First-principles data

At the r²SCAN level, a palladium interstitial (Pd_i) in InAl7N8 [#8] (an ordered alloy) (remark: the spin is unsure; a lower state may be missing) shows a Pd site-projected magnetic moment inside the PAW augmentation sphere, defect charge +2 of 0.91 Bohr magnetons and a Pd site-projected magnetic moment inside the PAW augmentation sphere, defect charge +1 of 0.48 Bohr magnetons.